Computed values

Au4InSn2Sb [Pmm2] by PBEsol -> density of states within about 0.2 eV of the Fermi energy 0.407 states/eV per atom
AlCo₃Nb₂ [P4/mmm, no. 123] by PBEsol -> frequency of the lowest Γ-point optical mode (negative values denote imaginary frequencies) 110.3 cm^-1